Calculated properties

With DFT-r2SCAN, we obtain for Sr$_2$MnPt$_7$P$_3$ (I$\bar{4}$m2, no. 119) an average Bader volume of Sr of 15.8 Å^3, an average Bader volume of Mn of 10.3 Å^3, an average Bader volume of Pt of 20.0 Å^3 and an average Bader volume of P of 15.1 Å^3.
With DFT-r2SCAN, we obtain for MgCN$_2$ (Pnma, no. 62) a cell volume per atom of 10.6 Å³/atom.
With DFT-r2SCAN, we obtain for Hf$_2$Rh$_4$Pt$_2$B (I4/mmm, no. 139) a distance between the nearest rhodium and boron atoms of 2.06 Å, a distance between the nearest platinum and boron atoms of 2.07 Å and a distance between the nearest hafnium and rhodium atoms of 2.84 Å.
Calculations on Hf$_2$ZrPt$_4$Sb$_4$ (I$\bar{4}$2m, no. 121) with r2SCAN shifted to the HSE06 gap yield a theoretical excess of the optical onset over the energy gap of 0.40 eV, a direct absorption onset at α = 10 μm⁻¹ of 2.02 eV, an α$_{direct}$ at λ = 589 nm of 15 per μm and an ideal solar cell efficiency for a 0.5 μm thick absorber with direct absorption only of 19.4 %.
Calculations on SrLaAu$_{10}$ (Pmmm, no. 47) with DFT-r2SCAN yield a CIELAB lightness L* of 79, an a* value of 8, a CIE b* of 10 and a CIE 1976 a,b chroma of 13.
With DFT-HSE06, we obtain for MnNbVO$_6$ (Cm, no. 8) a magnitude of the largest Mn magnetic moment within atomic spheres of 4.15 μ_B and a magnitude of the largest V magnetic moment within atomic spheres of 0.11 μ_B.
With r2SCAN+rVV10, we obtain for CsRbSiSe$_2$S (C2/m, no. 12) a b-axis hole mass m$_h$,b of 3.0 mₑ, an effective mass of holes normal to the (100) plane of 3.4 mₑ and a m*$_h$,∥c of 5.1 mₑ.
Calculations on CaTaAsO$_6$ (P$\bar{3}$1c, no. 163) with DFT-r2SCAN yield a theoretical smallest direct gap including spin–orbit coupling (SOC) of 3.40 eV.
Calculations on Ba$_4$Pt$_9$In$_{13}$ (P$\bar{6}$m2, no. 187) with DFT-r2SCAN yield a formation energy from the elements of -0.77 eV per atom.
Calculations on C$_8$H$_{20}$Cl$_5$Hg$_2$N (P$\bar{1}$, no. 2) with r2SCAN+rVV10 yield an E above hull of 59 meV atom⁻¹, a cohesive energy per atom of 3.71 eV per atom, a density of 2.94 g/cm³ and a spin-orbit-corrected formation energy per atom of -0.341 eV per atom.
With r2SCAN+rVV10, we obtain for K$_3$Tl$_4$I$_8$ (C2/m, no. 12) a Tl 6s partial density of states at the Fermi level per eV per Tl atom of 0.15, a Tl 6p partial density of states at the Fermi level per eV per Tl atom of 0.002 and an I 5p partial density of states at the Fermi level per eV per I atom of 0.17.
With r2SCAN+rVV10, we obtain for Nb$_3$SI$_4$Cl$_3$ (P3m1, no. 156) a mean Bader effective charge Q$_B$ of Nb of 1.51 e, a mean Bader effective charge Q$_B$ of S of -0.88 e, a mean Bader effective charge Q$_B$ of I of -0.46 e and a mean Bader effective charge Q$_B$ of Cl of -0.60 e.
Calculations on Sc$_3$Ru (Immm, no. 71) with DFT-r2SCAN yield a wavelength at the reflectance minimum of 630 nm and a dip reflectivity R$_{dip}$ of 45 %.
Calculations on Sc$_3$Ir$_2$In$_4$ (P$\bar{6}$, no. 174) with DFT-r2SCAN yield a total spin magnetic moment with spin-orbit coupling of 0.22 μB per formula unit.
With DFT-r2SCAN, we obtain for La$_4$C$_5$ (Pbam, no. 55) a real part of the dielectric function at 633 nm of 2.4 and an absorptive part ε$_2$ of the complex permittivity for 633 nm light of 8.2.
Calculations on Ba$_4$CaTa$_3$O$_{12}$ (Im$\bar{3}$m, no. 229) with DFT-r2SCAN yield a N(E$_F$) with SOC of 0.24 per eV per atom.